Computed values

Crystal; System; Method; Remark; Electron injection barrier shift (positive = EWF increase) [eV]
interstitial O in a stack of monoclinic ZrO2(010) between TiN(001) electrodes with 5.5 more O per nm²; 2.5 Å from the electrode's outer plane at interface 1, 9.2×10¹³ per cm²; HSE06; "one site in one model; only its sign was checked against measurements"; 0.19